Relaxed structures from a DFT study of these cases:
- an O vacancy with added H near the interface of amorphous Al2O3 on ZnO(11-20)
- an O vacancy near the interface of amorphous Al2O3 on ZnO(11-20)

They can include metastable forms and reference structures, such as a clean host or a free molecule. Learned potentials proposed many of the starting structures, and made any amorphous part.

A periodic cell (Al50HO138Zn64, charge +1), relaxed in r2SCAN:
253
Lattice="11.2082 0 0 0 10.4233 0 0 0 24.4161" pbc="T T T"
Zn 7.545 2.715 0.271
O 3.945 7.18 0.516
O 9.696 1.757 0.58
Zn 3.84 5.182 0.622
O 7.58 10.077 0.609
Zn 9.574 10.221 0.592
O 7.561 4.626 0.693
Zn 1.884 2.641 0.81
O 1.884 4.629 0.75
O 9.488 7.289 0.842
Zn 1.995 7.926 0.781
Zn 7.657 7.957 0.846
O 2.002 9.832 0.787
O 3.799 2.102 0.855
Zn 9.318 5.263 0.937
Zn 3.744 0.094 0.96
O 6.734 2.099 2.184
Zn 6.737 0.145 2.321
Zn 10.353 2.534 2.261
O 4.738 4.663 2.284
Zn 6.649 5.217 2.252
Zn 4.833 7.818 2.264
O 4.886 9.809 2.344
O 10.391 9.783 2.341
Zn 1.042 10.407 2.349
O 1.045 1.972 2.384
Zn 4.895 2.699 2.414
O 10.418 4.53 2.363
O 1.133 7.191 2.43
O 6.687 7.213 2.353
Zn 10.49 7.827 2.439
Zn 1.043 5.24 2.466
O 3.907 1.969 3.945
O 9.476 1.966 3.924
Zn 7.618 2.63 3.858
O 7.587 4.6 3.913
O 3.911 7.21 3.901
O 7.617 9.794 3.903
Zn 2.029 2.574 3.986
O 2.025 4.554 4.001
Zn 3.874 5.234 3.955
Zn 9.461 5.172 3.99
O 9.488 7.152 3.988
Zn 2.05 7.84 4.032
Zn 7.623 7.808 3.97
O 2.032 9.811 3.979
Zn 3.908 10.408 3.97
Zn 9.482 10.413 3.96
O 6.705 1.952 5.498
Zn 10.428 2.562 5.541
Zn 6.685 5.187 5.544
Zn 6.703 10.396 5.542
O 1.091 1.946 5.598
Zn 4.84 2.583 5.568
O 10.427 4.538 5.581
O 4.812 4.562 5.554
Zn 1.081 5.173 5.618
O 1.096 7.152 5.614
O 6.692 7.163 5.576
Zn 4.83 7.787 5.554
Zn 10.435 7.777 5.591
O 4.837 9.764 5.572
O 10.428 9.758 5.569
Zn 1.085 10.393 5.595
Zn 7.645 2.533 7.124
O 7.63 4.509 7.139
O 7.64 9.739 7.149
O 3.902 1.924 7.17
O 9.516 1.913 7.174
Zn 2.035 2.555 7.213
O 2.018 4.532 7.228
Zn 9.495 5.138 7.208
Zn 3.883 5.16 7.181
O 3.882 7.137 7.164
O 9.501 7.116 7.192
Zn 2.014 7.761 7.242
Zn 7.641 7.762 7.192
O 2.024 9.74 7.205
Zn 3.892 10.368 7.183
Zn 9.505 10.358 7.202
Zn 6.681 5.138 8.733
O 6.735 1.867 8.759
Zn 4.873 2.521 8.768
Zn 10.456 2.509 8.785
O 4.815 4.5 8.797
O 10.436 4.486 8.824
O 6.693 7.108 8.783
Zn 4.833 7.741 8.774
Zn 10.411 7.735 8.809
O 4.832 9.721 8.796
O 10.433 9.714 8.83
Zn 6.715 10.305 8.784
Zn 1.083 10.363 8.81
O 1.126 1.92 8.855
Zn 1.092 5.126 8.857
O 1.082 7.11 8.871
Zn 7.699 2.53 10.322
O 7.622 4.49 10.325
O 9.555 1.822 10.422
O 3.963 1.884 10.39
Zn 3.895 5.13 10.407
Zn 9.493 5.08 10.441
O 3.914 7.111 10.405
O 9.452 7.069 10.392
Zn 2.064 7.746 10.442
O 7.669 9.574 10.363
O 1.986 9.714 10.422
Zn 3.868 10.315 10.394
Zn 2.104 2.519 10.456
O 2.016 4.513 10.493
Zn 7.49 7.571 10.545
Zn 9.511 10.251 10.48
Zn 5.14 7.542 11.93
O 6.769 1.778 11.957
Zn 10.618 2.394 11.961
Zn 4.885 2.505 12.01
Zn 6.813 5.331 11.956
Zn 10.395 7.593 12.01
O 4.892 9.679 11.998
Zn 6.769 10.183 11.95
O 1.287 1.803 12.141
O 10.453 4.362 12.069
O 4.893 4.504 12.06
Zn 1.072 10.252 12.119
Zn 1.1 5.094 12.174
O 1.147 7.153 12.201
O 10.357 9.598 12.203
O 7.884 4.125 13.12
O 8.998 6.482 13.082
O 2.533 9.431 13.2
Al 7.694 2.419 13.339
O 3.733 1.62 13.371
O 9.283 1.554 13.405
O 2.433 4.245 13.421
O 3.758 6.822 13.352
Al 4.023 5.059 13.543
Al 2.241 7.746 13.525
O 7.778 9.438 13.517
Al 4.016 10.313 13.461
Al 9.545 4.821 13.61
Al 2.168 2.432 13.743
Al 9.58 10.052 13.9
Al 8.222 7.75 13.985
O 0.547 2.926 14.331
O 0.106 5.617 14.327
O 11.133 0.289 14.568
O 9.814 8.318 14.635
O 6.683 1.857 14.696
O 5.283 9.83 14.653
Al 10.387 1.978 14.832
O 4.938 4.262 14.841
O 9.482 3.724 15.078
O 1.295 8.124 15.065
H 5.121 8.953 15.102
Al 1.29 4.427 15.198
Al 11.031 7.138 15.152
Al 6.912 0.123 15.255
O 7.509 7.235 15.486
O 8.675 0.092 15.562
O 2.496 0.356 15.697
O 2.519 3.006 15.718
O 2.757 5.593 15.713
Al 1.034 9.879 15.671
Al 6.109 3.131 15.853
Al 3.772 4.18 16.228
O 4.952 7.748 16.268
O 6.878 4.75 16.383
O 10.27 1.878 16.622
Al 6.204 6.408 16.561
Al 10.1 3.629 16.732
O 10.273 6.665 16.676
Al 3.167 1.534 16.836
O 0.433 4.473 16.815
Al 8.708 7.441 16.817
O 4.637 2.724 16.909
Al 3.428 6.794 16.957
O 6.407 10.286 16.956
Al 9.564 0.24 17.106
O 7.21 2.461 17.229
O 11.186 9.769 17.183
O 4.641 5.468 17.436
O 1.775 6.898 17.74
Al 5.058 9.152 17.652
O 8.891 8.867 17.823
O 3.997 0.121 17.87
Al 7.486 4.074 17.868
O 7.311 6.906 17.936
Al 0.267 5.949 17.988
O 9.203 4.324 18.105
Al 7.002 1.037 18.228
O 2.173 1.645 18.409
O 3.958 7.91 18.428
O 8.708 0.759 18.628
O 2.836 4.212 18.824
Al 11.113 9.044 18.835
Al 4.567 4.513 19
Al 7.647 8.323 18.996
Al 1.367 3.087 19.118
O 10.73 7.305 19.133
Al 2.852 0.195 19.198
O 6.313 4.104 19.181
Al 2.425 7.712 19.18
O 6.185 9.291 19.185
O 1.666 9.286 19.298
O 10.923 2.391 19.438
O 0.405 4.749 19.351
Al 9.998 3.952 19.742
O 6.304 1.489 19.928
Al 9.71 1.271 20.111
O 10.419 9.956 20.194
O 8.658 2.797 20.284
O 2.22 6.664 20.491
Al 5.704 10.34 20.549
Al 6.988 3.122 20.551
O 8.191 7.797 20.556
Al 2.422 4.843 20.691
O 4.272 4.77 20.745
Al 9.83 6.978 20.658
O 3.908 10.351 20.682
O 1.867 3.084 20.863
O 9.501 5.247 20.889
O 6.898 4.409 21.784
O 11.064 7.642 21.774
O 6.658 9.683 21.875
O 1.386 0.211 22.04
O 10.124 1.176 21.98
Al 10.895 9.942 21.968
Al 5.319 5.111 22.116
Al 1.677 2.016 22.205
O 5.476 6.873 22.152
Al 1.626 7.108 22.162
Al 7.124 7.807 22.168
O 1.883 5.288 22.37
Al 3.13 10.142 22.377
Al 8.677 4.954 22.506
O 2.943 8.3 22.535
O 3.315 1.605 22.74
O 8.496 6.791 22.794
O 8.781 3.304 23.087
Al 10.124 2.286 23.366
Al 4.588 7.947 23.424
O 10.185 9.226 23.446
O 0.678 2.83 23.469
O 4.639 4.194 23.492
O 6.141 1.595 23.624
O 10.319 5.321 23.583
Al 10.251 7.365 23.567
O 4.527 9.831 23.588
Al 6.373 10.185 23.643
Al 4.574 2.419 23.688
Al 0.863 5.056 23.759
O 6.402 8.265 23.837
O 0.894 6.982 23.918

A periodic cell (Al50HO138Zn64, charge +1), relaxed in r2SCAN:
253
Lattice="11.2082 0 0 0 10.4233 0 0 0 24.4161" pbc="T T T"
Zn 7.525 2.717 0.261
O 3.928 7.177 0.517
O 9.684 1.756 0.584
Zn 3.819 5.18 0.625
O 7.565 10.075 0.592
Zn 9.558 10.222 0.593
O 1.864 4.628 0.748
O 7.548 4.636 0.673
Zn 1.869 2.638 0.802
O 9.469 7.291 0.84
Zn 1.979 7.925 0.771
Zn 7.639 7.957 0.829
O 1.989 9.831 0.783
O 3.784 2.096 0.855
Zn 9.305 5.265 0.948
Zn 3.732 0.089 0.952
O 6.732 2.103 2.176
Zn 6.642 5.22 2.24
Zn 6.734 0.147 2.306
Zn 10.35 2.534 2.258
O 4.734 4.663 2.28
O 6.68 7.215 2.348
Zn 4.826 7.819 2.255
O 4.883 9.809 2.331
O 10.386 9.784 2.338
Zn 1.035 10.409 2.345
O 1.041 1.974 2.386
Zn 4.89 2.7 2.401
O 10.412 4.53 2.364
O 1.127 7.192 2.43
Zn 10.484 7.829 2.429
Zn 1.038 5.241 2.466
Zn 7.622 2.634 3.847
O 3.912 1.972 3.941
O 9.48 1.97 3.926
O 7.591 4.604 3.899
O 3.914 7.212 3.9
O 7.621 9.799 3.887
Zn 2.034 2.577 3.979
O 2.03 4.557 3.997
Zn 3.878 5.237 3.952
Zn 9.464 5.175 3.992
O 9.492 7.155 3.987
Zn 2.053 7.844 4.023
Zn 7.628 7.814 3.954
O 2.036 9.814 3.971
Zn 3.912 10.412 3.956
Zn 9.486 10.417 3.96
O 6.719 1.96 5.495
Zn 10.441 2.566 5.537
O 4.827 4.568 5.547
Zn 6.7 5.192 5.535
Zn 4.847 7.793 5.542
Zn 6.718 10.404 5.529
O 1.104 1.952 5.599
Zn 4.854 2.589 5.556
O 10.441 4.543 5.578
Zn 1.095 5.177 5.617
O 1.112 7.156 5.616
O 6.707 7.168 5.568
Zn 10.451 7.783 5.579
O 4.853 9.768 5.551
O 10.441 9.763 5.565
Zn 1.097 10.399 5.588
Zn 7.669 2.541 7.117
O 7.655 4.518 7.126
O 7.665 9.749 7.129
O 3.922 1.934 7.163
O 9.538 1.918 7.175
Zn 2.053 2.559 7.21
O 2.041 4.537 7.224
Zn 9.521 5.143 7.211
Zn 3.905 5.163 7.175
O 3.91 7.14 7.164
O 9.531 7.122 7.191
Zn 2.045 7.769 7.232
Zn 7.671 7.774 7.167
O 2.046 9.747 7.193
Zn 3.913 10.379 7.158
Zn 9.53 10.364 7.208
Zn 6.72 5.147 8.726
O 6.763 1.889 8.758
Zn 4.904 2.539 8.751
Zn 10.48 2.508 8.788
O 4.85 4.52 8.793
O 10.469 4.487 8.823
O 6.735 7.12 8.773
Zn 4.87 7.747 8.757
Zn 10.481 7.743 8.781
O 4.87 9.721 8.752
O 10.469 9.718 8.83
Zn 6.75 10.328 8.768
Zn 1.114 10.372 8.804
O 1.154 1.927 8.858
Zn 1.123 5.126 8.857
O 1.145 7.112 8.879
Zn 7.725 2.528 10.336
O 7.655 4.499 10.318
O 7.713 9.622 10.332
Zn 3.912 10.347 10.341
O 9.581 1.817 10.421
O 3.995 1.913 10.374
Zn 3.931 5.123 10.406
O 3.978 7.104 10.442
O 9.546 7.061 10.373
Zn 2.131 7.76 10.442
O 2.044 9.718 10.4
Zn 2.127 2.518 10.466
O 2.057 4.515 10.49
Zn 9.534 5.066 10.452
Zn 7.644 7.632 10.463
Zn 9.569 10.241 10.511
Zn 5.378 7.652 11.727
Zn 6.849 5.365 11.934
O 4.947 9.653 11.878
O 6.791 1.812 11.986
Zn 10.633 2.366 11.973
Zn 4.907 2.5 12.013
Zn 10.472 7.601 11.997
Zn 6.822 10.213 11.995
O 1.308 1.805 12.149
O 10.505 4.343 12.069
O 4.914 4.536 12.092
Zn 1.176 10.262 12.114
Zn 1.137 5.06 12.176
O 1.259 7.12 12.222
O 10.501 9.58 12.209
O 7.929 4.18 13.096
O 9.139 6.487 13.067
O 8.021 9.264 13.197
O 2.641 9.429 13.203
O 3.745 1.612 13.336
O 9.277 1.562 13.389
Al 7.713 2.481 13.369
O 2.454 4.229 13.426
Al 4.166 10.305 13.428
Al 9.605 4.82 13.61
Al 4.045 4.968 13.583
Al 2.194 7.813 13.576
O 3.81 6.854 13.65
Al 2.187 2.393 13.779
Al 8.237 7.695 13.932
Al 9.548 10.013 13.882
O 0.555 2.893 14.352
O 0.135 5.595 14.367
H 4.312 7.22 14.432
O 5.491 9.966 14.455
O 11.061 0.262 14.597
O 6.723 2.007 14.751
Al 10.366 1.966 14.826
O 9.732 8.266 14.827
O 4.93 4.296 14.922
O 9.491 3.722 15.071
O 1.242 8.147 15.071
Al 11.019 7.098 15.211
Al 6.771 0.269 15.333
Al 1.27 4.386 15.259
O 7.447 7.164 15.387
O 8.541 0.048 15.49
O 2.409 0.398 15.682
O 2.522 2.992 15.725
Al 0.971 9.897 15.708
O 2.704 5.551 15.777
Al 6.104 3.174 15.929
O 4.853 7.627 16.203
Al 3.742 4.164 16.305
O 6.878 4.753 16.427
Al 6.182 6.397 16.523
O 10.164 1.838 16.603
O 10.237 6.606 16.713
Al 8.697 7.493 16.669
Al 3.138 1.512 16.84
Al 10.045 3.593 16.753
O 4.619 2.701 16.946
O 0.401 4.401 16.872
Al 3.397 6.742 17.007
O 6.323 10.365 17.012
Al 9.46 0.186 17.069
O 11.129 9.767 17.199
O 7.196 2.495 17.302
O 4.613 5.423 17.486
Al 5.007 9.141 17.585
O 8.829 8.881 17.747
O 3.913 0.078 17.838
O 1.725 6.877 17.761
Al 7.47 4.115 17.933
O 7.291 6.928 17.858
Al 0.212 5.929 18.024
O 9.192 4.327 18.138
Al 6.967 1.068 18.279
O 2.14 1.633 18.412
O 3.921 7.901 18.404
O 8.667 0.732 18.637
O 2.803 4.189 18.82
Al 11.08 9.04 18.845
Al 7.613 8.308 18.941
Al 4.534 4.484 19.038
Al 1.332 3.073 19.11
O 10.681 7.309 19.146
Al 2.812 0.181 19.196
O 6.286 4.109 19.237
Al 2.394 7.71 19.18
O 6.135 9.254 19.166
O 1.627 9.277 19.304
O 10.884 2.387 19.419
O 0.394 4.752 19.408
Al 9.975 3.943 19.77
O 6.263 1.478 19.963
Al 9.68 1.259 20.1
O 10.384 9.949 20.201
O 8.627 2.782 20.296
O 2.204 6.667 20.496
O 8.142 7.783 20.518
Al 5.669 10.302 20.531
Al 6.962 3.107 20.593
Al 2.352 4.835 20.679
Al 9.779 6.975 20.668
O 3.874 10.333 20.673
O 4.213 4.749 20.769
O 1.827 3.064 20.859
O 9.46 5.238 20.902
O 6.863 4.401 21.818
O 11.031 7.634 21.776
O 6.63 9.668 21.863
O 1.363 0.201 22.04
O 10.111 1.178 21.977
Al 10.87 9.942 21.968
Al 5.277 5.104 22.122
O 5.444 6.865 22.146
Al 7.092 7.803 22.144
Al 1.651 2.006 22.206
Al 1.595 7.103 22.16
O 1.828 5.282 22.361
Al 3.105 10.133 22.373
Al 8.645 4.953 22.525
O 2.914 8.293 22.544
O 3.29 1.597 22.74
O 8.479 6.804 22.775
O 8.76 3.294 23.087
Al 10.107 2.281 23.368
Al 4.565 7.941 23.42
O 10.167 9.228 23.449
O 0.66 2.823 23.475
O 4.607 4.188 23.502
O 6.12 1.591 23.616
O 10.287 5.318 23.59
Al 10.229 7.368 23.563
O 4.507 9.826 23.579
Al 6.353 10.179 23.629
Al 4.55 2.412 23.684
Al 0.831 5.054 23.763
O 6.379 8.257 23.827
O 0.868 6.978 23.921

A periodic cell (Al50HO138Zn64, charge +3), relaxed in HSE06:
253
Lattice="11.2082 0 0 0 10.4233 0 0 0 24.4161" pbc="T T T"
Zn 7.543 2.697 0.23
O 9.677 1.785 0.526
O 3.92 7.166 0.49
Zn 3.828 5.16 0.578
O 7.552 10.056 0.584
Zn 9.547 10.245 0.567
Zn 1.854 2.625 0.734
O 1.851 4.624 0.731
O 7.562 4.602 0.664
O 3.779 2.102 0.801
O 9.46 7.305 0.823
Zn 1.984 7.931 0.772
Zn 7.622 7.953 0.826
O 1.995 9.833 0.773
Zn 3.738 0.091 0.918
Zn 9.297 5.277 0.939
O 6.711 2.095 2.179
Zn 10.345 2.546 2.229
Zn 6.636 5.199 2.219
Zn 4.815 7.814 2.241
Zn 6.711 0.145 2.295
O 1.037 1.99 2.344
O 4.721 4.66 2.254
O 6.667 7.202 2.335
O 4.86 9.809 2.327
O 10.376 9.802 2.315
Zn 1.032 10.422 2.323
Zn 4.866 2.691 2.37
O 10.401 4.545 2.36
O 1.111 7.196 2.416
Zn 10.472 7.846 2.416
Zn 1.034 5.24 2.456
Zn 7.61 2.641 3.833
Zn 9.474 0.008 3.933
O 3.899 1.985 3.937
O 9.473 1.987 3.908
Zn 2.017 2.587 3.948
O 7.578 4.614 3.905
Zn 3.872 5.238 3.933
O 3.899 7.22 3.898
Zn 7.614 7.822 3.926
O 7.606 9.81 3.892
O 2.019 4.569 3.996
Zn 9.453 5.189 3.982
O 9.481 7.175 3.988
Zn 2.036 7.854 3.999
O 2.02 9.826 3.966
Zn 3.898 10.421 3.954
Zn 6.697 0.013 5.513
O 6.705 1.991 5.507
Zn 10.425 2.593 5.518
Zn 6.677 5.201 5.526
O 6.682 7.183 5.549
Zn 4.824 7.818 5.529
Zn 1.083 -0.001 5.572
O 1.089 1.977 5.589
Zn 4.83 2.61 5.551
O 4.803 4.593 5.566
O 10.422 4.575 5.592
Zn 1.086 5.195 5.607
O 1.095 7.18 5.613
Zn 10.434 7.806 5.574
O 4.832 9.797 5.581
O 10.421 9.787 5.563
Zn 7.651 2.6 7.107
Zn 7.633 7.812 7.099
O 3.916 1.973 7.195
O 9.516 1.963 7.181
Zn 2.042 2.591 7.185
O 2.033 4.568 7.232
O 7.625 4.58 7.165
Zn 3.896 5.206 7.194
Zn 9.5 5.187 7.205
O 3.927 7.19 7.196
O 9.497 7.179 7.231
Zn 2.062 7.809 7.186
O 2.034 9.787 7.199
O 7.631 9.786 7.156
Zn 3.903 10.417 7.187
Zn 9.506 10.409 7.177
Zn 6.69 0.021 8.734
Zn 10.541 7.795 8.748
Zn 1.113 0.001 8.796
O 6.737 1.986 8.777
Zn 4.863 2.615 8.777
Zn 10.467 2.584 8.766
O 10.444 4.561 8.845
Zn 6.684 5.172 8.763
O 1.153 7.138 8.839
O 6.711 7.165 8.795
Zn 4.846 7.827 8.795
O 10.451 9.766 8.825
O 1.134 1.979 8.863
O 4.811 4.595 8.864
Zn 1.122 5.149 8.856
O 4.835 9.801 8.855
Zn 7.946 7.854 10.025
O 7.691 9.718 10.327
Zn 3.889 0.048 10.441
O 9.561 1.948 10.441
O 3.979 2.018 10.441
Zn 7.688 2.591 10.362
O 7.616 4.588 10.398
Zn 2.048 7.784 10.407
O 2.04 9.75 10.409
Zn 9.555 10.407 10.444
Zn 2.103 2.602 10.45
O 2.032 4.59 10.534
Zn 9.514 5.111 10.471
Zn 3.93 5.163 10.516
O 9.639 7.12 10.456
O 3.944 7.164 10.457
O 6.735 1.736 11.96
Zn 10.627 2.442 11.998
Zn 10.501 7.775 12.047
Zn 6.729 10.148 11.953
O 1.304 1.855 12.138
Zn 4.877 2.522 12.108
O 10.412 4.411 12.117
Zn 4.39 8.006 12.094
O 10.431 9.737 12.116
O 4.835 9.841 12.137
Zn 1.152 10.315 12.087
O 4.94 4.626 12.227
Zn 6.893 5.02 12.168
Zn 1.071 5.105 12.208
O 1.167 7.16 12.213
O 8.411 6.241 13.068
O 7.951 3.831 13.181
O 2.559 9.354 13.179
O 9.291 1.43 13.442
O 3.711 1.661 13.437
Al 7.682 2.184 13.38
O 7.831 9.297 13.356
O 2.407 4.265 13.459
O 3.695 6.841 13.497
Al 2.154 7.718 13.602
Al 9.447 4.736 13.653
Al 2.158 2.472 13.751
Al 3.977 5.071 13.752
Al 9.596 9.992 13.812
Al 3.842 10.389 13.844
Al 8.199 7.682 13.994
O 9.931 8.117 14.195
O 0.52 2.894 14.321
O 0.073 5.582 14.331
O 11.139 0.215 14.585
O 5.308 9.753 14.737
O 6.683 1.75 14.76
Al 10.388 1.922 14.836
O 4.908 4.213 14.967
O 9.502 3.676 15.125
Al 11.03 7.091 15.14
O 1.275 8.094 15.116
Al 1.271 4.381 15.223
H 5.147 8.881 15.206
Al 6.885 0.07 15.387
O 2.64 0.225 15.504
O 8.661 10.263 15.532
O 7.582 7.287 15.572
O 2.48 2.902 15.713
O 2.783 5.509 15.729
Al 1.058 9.841 15.672
Al 6.108 3.107 15.873
O 4.99 7.712 16.298
Al 3.682 4.045 16.448
O 6.935 4.74 16.388
O 10.222 1.784 16.599
Al 6.227 6.368 16.613
O 10.291 6.688 16.659
Al 3.213 1.417 16.793
O 4.674 2.53 16.837
Al 10.093 3.542 16.772
O 0.419 4.417 16.847
Al 8.711 7.354 16.944
Al 3.469 6.723 16.981
Al 9.55 0.136 17.088
O 6.423 10.271 17.068
O 7.259 2.471 17.237
O 11.201 9.709 17.155
O 4.722 5.458 17.455
O 1.804 6.823 17.736
Al 5.068 9.075 17.712
O 3.937 10.411 17.804
Al 7.516 4.079 17.898
O 8.928 8.811 17.893
Al 0.292 5.91 17.998
O 7.322 6.853 18.008
O 9.252 4.351 18.121
Al 7.037 1.073 18.261
O 2.131 1.501 18.309
O 2.978 3.967 18.342
O 3.96 7.829 18.446
O 8.731 0.722 18.602
Al 11.089 8.981 18.821
Al 1.45 3.017 18.989
Al 4.566 4.476 18.976
Al 7.637 8.305 19.043
O 10.722 7.229 19.128
Al 2.832 0.107 19.166
O 6.299 4.048 19.18
Al 2.42 7.663 19.175
O 6.147 9.2 19.232
O 1.644 9.217 19.262
O 10.958 2.405 19.357
O 0.586 4.728 19.394
Al 10.055 3.937 19.749
O 6.33 1.448 19.936
Al 9.748 1.26 20.057
O 8.681 2.787 20.21
O 10.43 9.938 20.155
O 2.157 6.667 20.505
Al 7.018 3.09 20.56
O 4.107 4.787 20.642
O 8.193 7.769 20.575
O 3.899 10.318 20.636
Al 5.696 10.307 20.553
O 1.954 3.053 20.741
Al 2.225 4.867 20.731
Al 9.817 6.957 20.676
O 9.55 5.217 20.892
O 6.837 4.396 21.74
O 11.038 7.661 21.765
O 10.139 1.18 21.907
O 6.654 9.654 21.867
Al 10.888 9.939 21.933
O 1.386 0.197 21.967
Al 5.234 5.091 22.018
Al 1.69 2 22.119
O 5.437 6.847 22.113
Al 1.579 7.133 22.173
Al 7.093 7.773 22.162
Al 3.119 10.126 22.342
O 1.781 5.293 22.377
Al 8.678 4.944 22.51
O 2.916 8.292 22.522
O 3.313 1.58 22.68
O 8.487 6.771 22.775
O 8.757 3.271 22.993
Al 10.122 2.284 23.304
O 0.683 2.779 23.386
O 4.573 4.176 23.403
Al 4.564 7.927 23.398
O 10.164 9.25 23.416
O 6.123 1.579 23.595
Al 4.557 2.403 23.636
O 10.282 5.296 23.593
Al 10.212 7.398 23.56
O 4.513 9.813 23.55
Al 6.354 10.166 23.618
Al 0.813 5.108 23.794
O 6.371 8.232 23.81
O 0.846 7.003 23.915
